the study of a defect (r2SCAN+rVV10, against HSE06's band edges) run on galena (lead sulphide) (space group No. 225), S self-interstitial (S_i) finished: ΔH_f of the defect at E_F = E_VBM + E_g/2 in its most favorable growth limit = 1.68 eV, formation energy of the interstitial with the Fermi level at midgap, referenced to the pure element = 1.68 eV
the study of a defect (r2SCAN, against HSE06's band edges, with one trapped carrier's self-interaction removed) run on gamma-magnesium orthogermanate, missing Mg atom (VMg) finished: ΔH_f of the defect at E_F = E_VBM + E_g/2 in its most favorable growth limit = 2.86 eV
the study of a defect (r2SCAN, against HSE06's band edges) run on Ag3Ge5P6 (space group No. 217), interstitial F (F_i) finished: ΔH_f of the defect at E_F = E_VBM + E_g/2 in its most favorable growth limit = 1.26 eV, formation energy of the interstitial with the Fermi level at midgap, referenced to the pure element = -2.07 eV
the study of a defect (r2SCAN, against HSE06's band edges, with one trapped carrier's self-interaction removed) run on alpha-Si3N4 (space group P31c), Zn on Si's site finished: ΔH_f of the defect at E_F = E_VBM + E_g/2 in its most favorable growth limit = 1.95 eV
the study of a defect (r2SCAN, against HSE06's band edges, with one trapped carrier's self-interaction removed) run on ordered PbZr0.75Ti0.25O3 (space group No. 107), Ti-on-Pb antisite (TiPb) finished: ΔH_f of the defect at E_F = E_VBM + E_g/2 in its most favorable growth limit = 0.50 eV
the study of a defect (r2SCAN, against HSE06's band edges) run on marcasite iron disulphide, interstitial H (H_i) finished: ΔH_f of the defect at E_F = E_VBM + E_g/2 in its most favorable growth limit = 2.34 eV
the study of a defect (r2SCAN+rVV10, against HSE06's band edges) run on ordered Ga0.5Al0.5Sb (space group No. 115), interstitial Cl (Cl_i) finished: ΔH_f of the defect at E_F = E_VBM + E_g/2 in its most favorable growth limit = 2.61 eV, formation energy of the interstitial with the Fermi level at midgap, referenced to the pure element = 0.29 eV
the study of a defect (r2SCAN, against HSE06's band edges) run on Cu2GeS3TeZn (space group No. 8), substitutional Os on the Cu site (OsCu) finished: ΔH_f of the defect at E_F = E_VBM + E_g/2 in its most favorable growth limit = 3.03 eV